* single-layer BiOCl/RhTe₂: r²SCAN+rVV10 with HSE06 band edges (remark: this method failed a lab check: a barrier's change between two contacts, against spectra) p-type SBH 3.08 eV
* orthorhombic AlTaO₄(010) with an orthorhombic BeSiN₂(010) overlayer: r²SCAN+rVV10 with HSE06 band edges valence band offset Ev(BeSiN₂) − Ev(AlTaO₄) 1.63 eV, conduction band offset Ec(BeSiN₂) − Ec(AlTaO₄) 3.15 eV